[GGA-PBE] GaAl5As6 [#8], +1% strain applied along the [100] axis: lattice constant a = 15.20 angstrom, lattice parameter b = 4.047 angstrom, cell parameter along the c axis = 9.638 angstrom, volumetric mass density = 3.809 g/cm3, ⟨dNN⟩ = 2.483 angstrom, shortest Ga nearest-neighbour distance = 2.496 angstrom
[MACE-MPA-0 (machine-learned potential)] Cd4ZnO5 [I4/m]: stiffness matrix element C44 = 47.84 GPa, Voigt-Reuss-Hill Poisson ratio ν_VRH = 0.339, longitudinal sound velocity vl (polycrystalline) = 4.998 km/s, shear sound speed (polycrystalline) = 2.465 km/s, elastic Debye temperature θD = 351.2 K
[GGA-PBEsol] Zr2NbN3 [#164], biaxial ε∥ = +2%, (0001) plane: lattice constant a = 3.247 angstrom, cell parameter along the c axis = 7.612 angstrom, volumetric mass density = 7.584 g/cm3, ⟨dNN⟩ = 2.254 angstrom, shortest Nb nearest-neighbour distance = 2.236 angstrom, maximum distance from Nb to its first-shell neighbors = 2.236 angstrom
[GGA-PBE] Li2TaNbO6 [#107], biaxial ε∥ = +1.5%, (001) plane: theoretical E_gap = 1.79 eV
[PBE+D3(BJ)] γ-gallium monoselenide [#160], biaxial ε∥ = +3%, (0001) plane: wavenumber of the lowest-lying optical phonon at the Brillouin zone centre (negative if imaginary) = 55.12 cm^-1
[LDA (VWN)] rhombohedral potassium metaniobate: theoretical E_gap = 2.38 eV
[PET-OMat-S (machine-learned potential)] Sn3CGe2 [#156]: stiffness matrix element C44 = 27.12 GPa
[GGA-PBEsol] TiPtZn2 [Fm-3m]: volumetric mass density = 11.07 g/cm3, ⟨dNN⟩ = 2.631 angstrom, lattice constant a = 6.076 angstrom, mean distance d_avg of the 8 nearest atoms from the Pt site = 2.631 angstrom